Simulation summary

r²SCAN run on Mg2Pd3Cu (space group P4/mmm) finished: mean net atomic charge of Mg from Bader analysis = 1.59 e, mean net atomic charge of Pd from Bader analysis = -1.10 e, mean net atomic charge of Cu from Bader analysis = 0.13 e